r2SCAN+rVV10 predicts that the reaction Ta-N + NH3 → Ta-NH2 + H-N of one molecule with one Ta-N bond in amorphous Ta3N5 (at one 2.06 Å bond picked as typical, with the attacked Ta bonded to 5 N, and the leaving N to 4 Ta at angles of 100°, 112° and 134° to the bond, in the product) (remark: a learned potential made the glass; other bonds change too; the attacked bond doesn't fully break) has a distance from the attacked Ta to the leaving N of 2.12 Å, a distance from the attacked Ta to the molecule's N of 2.56 Å, a distance from the molecule's N to the transferred H of 3.39 Å and a distance from the leaving N to the transferred H of 1.04 Å.